Computed values

We ran PBEsol on HSE06 geometries on a zirconium-for-hafnium substitution paired with the oxygen vacancy in HfO2 (hafnium oxide) [No. 29] (charge -1, spin 1/2, on the O site with 4 Hf at a mean 2.18 Å, about C1 symmetry, nucleus: Hf with 6 O at 2.08 to 2.20 Å, 3.33 Å from the atom with the most spin) (remark: hardly checked against measurements for such a metal; the electron may be partly the host's own; the orbital term is left out, and may be large; the isotropic part lacks core polarization) and found that its isotropic ¹⁷⁷Hf hyperfine coupling a is -10.9 MHz and its axial ¹⁷⁷Hf hyperfine coupling b (A∥ = a + 2b) is 3.99 MHz.
We ran hybrid DFT (HSE06) on a scandium-for-hafnium substitution paired with a silicon-for-hafnium substitution in HfZrO4 (hafnium zirconium oxide) [No. 7] (polar orthorhombic phase, Hf and Zr in alternate (001) planes, charge 0, spin 1/2, about C1 symmetry, nucleus: Hf with 7 O at 2.10 to 2.23 Å, 3.63 Å from the atom with the most spin) (remark: a lower, rearranged state exists; the isotropic part lacks core polarization) and found that its isotropic ¹⁷⁷Hf hyperfine coupling a is -7.42 MHz and its axial ¹⁷⁷Hf hyperfine coupling b (A∥ = a + 2b) is 0.25 MHz.